CsIrO<sub>4</sub> (I4<sub>1</sub>/a) by r2SCAN => minimum iridium–oxygen bond distance d<sub>min</sub> 1.76 Å, minimum cesium–oxygen bond distance d<sub>min</sub> 3.08 Å
C<sub>10</sub>H<sub>4</sub>N<sub>2</sub>S<sub>4</sub> (P2<sub>1</sub>/c) by r2SCAN+rVV10 => minimum carbon–hydrogen bond distance d<sub>min</sub> 1.08 Å, minimum carbon–nitrogen bond distance d<sub>min</sub> 1.16 Å, minimum C–C interatomic distance 1.37 Å, minimum carbon–sulfur bond distance d<sub>min</sub> 1.68 Å
Ba4Pt3Ga (Pmm2) by r2SCAN => minimum platinum–gallium bond distance d<sub>min</sub> 2.55 Å, minimum Pt–Pt interatomic distance 2.93 Å, minimum barium–platinum bond distance d<sub>min</sub> 3.23 Å
K3Er2ScSe6 (C2/m) by r2SCAN+rVV10 => minimum scandium–selenium bond distance d<sub>min</sub> 2.75 Å, minimum erbium–selenium bond distance d<sub>min</sub> 2.84 Å, minimum potassium–selenium bond distance d<sub>min</sub> 3.23 Å
NaMgZnF6 (P42nm) by r2SCAN => minimum zinc–fluorine bond distance d<sub>min</sub> 1.94 Å, minimum magnesium–fluorine bond distance d<sub>min</sub> 1.98 Å, minimum sodium–fluorine bond distance d<sub>min</sub> 2.18 Å
Ba<sub>2</sub>H<sub>3</sub>F (Pmc2<sub>1</sub>) by r2SCAN => minimum barium–hydrogen bond distance d<sub>min</sub> 2.58 Å, minimum barium–fluorine bond distance d<sub>min</sub> 2.71 Å
C<sub>15</sub>H<sub>11</sub>NO<sub>2</sub>S (P-1) by r2SCAN+rVV10 => minimum carbon–hydrogen bond distance d<sub>min</sub> 1.08 Å, minimum carbon–oxygen bond distance d<sub>min</sub> 1.21 Å, minimum C–C interatomic distance 1.38 Å, minimum carbon–nitrogen bond distance d<sub>min</sub> 1.41 Å, minimum nitrogen–sulfur bond distance d<sub>min</sub> 1.71 Å
Li<sub>2</sub>YPO (P4/mmm) by r2SCAN => minimum lithium–oxygen bond distance d<sub>min</sub> 2.00 Å, minimum yttrium–oxygen bond distance d<sub>min</sub> 2.28 Å, minimum yttrium–phosphorus bond distance d<sub>min</sub> 2.83 Å
Ca2AgPuO6 (C2/m) by r2SCAN+U => minimum plutonium–oxygen bond distance d<sub>min</sub> 1.95 Å, minimum silver–oxygen bond distance d<sub>min</sub> 2.26 Å, minimum calcium–oxygen bond distance d<sub>min</sub> 2.29 Å
TlCuHfSeS<sub>2</sub> (Cmcm) by r2SCAN => minimum copper–sulfur bond distance d<sub>min</sub> 2.27 Å, minimum copper–selenium bond distance d<sub>min</sub> 2.45 Å, minimum hafnium–sulfur bond distance d<sub>min</sub> 2.57 Å, minimum thallium–selenium bond distance d<sub>min</sub> 3.28 Å
CsYCrCl6 (C2) by r2SCAN+U+rVV10 => minimum chromium–chlorine bond distance d<sub>min</sub> 2.40 Å, minimum yttrium–chlorine bond distance d<sub>min</sub> 2.58 Å, minimum cesium–chlorine bond distance d<sub>min</sub> 3.41 Å
NbI<sub>5</sub>Br (Cm) by r2SCAN+rVV10 => minimum niobium–bromine bond distance d<sub>min</sub> 2.42 Å, minimum niobium–iodine bond distance d<sub>min</sub> 2.68 Å
Sr<sub>2</sub>Ir<sub>4</sub>InSn<sub>3</sub> (P-4m2) by r2SCAN => minimum iridium–tin bond distance d<sub>min</sub> 2.64 Å, minimum iridium–indium bond distance d<sub>min</sub> 2.69 Å, minimum strontium–tin bond distance d<sub>min</sub> 3.43 Å
La6SeS5 (C2/m) by r2SCAN+rVV10 => minimum lanthanum–sulfur bond distance d<sub>min</sub> 2.89 Å, minimum lanthanum–selenium bond distance d<sub>min</sub> 3.02 Å
Na<sub>3</sub>Y<sub>3</sub>HfS<sub>8</sub> (R-3m) by r2SCAN => minimum hafnium–sulfur bond distance d<sub>min</sub> 2.58 Å, minimum yttrium–sulfur bond distance d<sub>min</sub> 2.73 Å, minimum sodium–sulfur bond distance d<sub>min</sub> 2.89 Å
ScCoAl (Pnma) by r2SCAN => minimum cobalt–aluminum bond distance d<sub>min</sub> 2.37 Å, minimum scandium–cobalt bond distance d<sub>min</sub> 2.64 Å
SrYAg<sub>10</sub> (Pmmm) by r2SCAN => minimum Ag–Ag interatomic distance 2.76 Å, minimum yttrium–silver bond distance d<sub>min</sub> 3.14 Å, minimum strontium–silver bond distance d<sub>min</sub> 3.28 Å
Mo<sub>3</sub>SnN (Pm-3m) by r2SCAN => minimum molybdenum–nitrogen bond distance d<sub>min</sub> 2.08 Å, minimum molybdenum–tin bond distance d<sub>min</sub> 2.94 Å
NbV2Pt8 (C2/m) by r2SCAN => minimum vanadium–platinum bond distance d<sub>min</sub> 2.62 Å, minimum Pt–Pt interatomic distance 2.70 Å, minimum niobium–platinum bond distance d<sub>min</sub> 2.77 Å
Rb<sub>3</sub>CoO<sub>3</sub> (P6<sub>3</sub>/m) by r2SCAN+U => minimum cobalt–oxygen bond distance d<sub>min</sub> 1.77 Å, minimum rubidium–oxygen bond distance d<sub>min</sub> 2.82 Å
V<sub>12</sub>RuGe<sub>3</sub> (Pmmm) by r2SCAN => minimum V–V interatomic distance 2.25 Å, minimum vanadium–germanium bond distance d<sub>min</sub> 2.62 Å, minimum vanadium–ruthenium bond distance d<sub>min</sub> 2.62 Å
Sr2SbCl (I41/amd) by r2SCAN+rVV10 => minimum strontium–antimony bond distance d<sub>min</sub> 3.22 Å, minimum strontium–chlorine bond distance d<sub>min</sub> 3.23 Å
argyrodite (Ag<sub>8</sub>GeS<sub>6</sub>) by r2SCAN => minimum germanium–sulfur bond distance d<sub>min</sub> 2.21 Å, minimum silver–sulfur bond distance d<sub>min</sub> 2.43 Å
ZrCoH3 (Cmcm) by r2SCAN => minimum cobalt–hydrogen bond distance d<sub>min</sub> 1.62 Å, minimum zirconium–hydrogen bond distance d<sub>min</sub> 2.14 Å